DFT results

Task: estimate the r2SCAN+rVV10 result for a 2D form of Sn2NiF6 (P-3) (2 layers).
Answer: mean distance to the closest neighbouring atom 2.068 Å, thickness t measured between outermost atomic centres 6.090 Å and mean interlayer d-spacing 4.316 Å